First-principles data

Q: What does r2SCAN molecular dynamics give for the recoil ejection of SiCl from the surface of Si0.5Ge0.5(100)-(2×1) with one H per dimer atom and 3.3 Cl per nm² substituted for H (T = 0 K, supercell area 1.22 nm², one trajectory following a 8.046 eV outward normal recoil of the whole SiCl species, with its Si atom 1.93 Å deeper than the topmost atom and 3 Si–Ge bonds to the surface)?
A: The restoring force on the SiCl group at t = 126.7 fs is 0.71 eV/Å, the restoring force on the SiCl group at t = 161.9 fs is 0.45 eV/Å and the restoring force on the SiCl group at t = 205.9 fs is 0.24 eV/Å.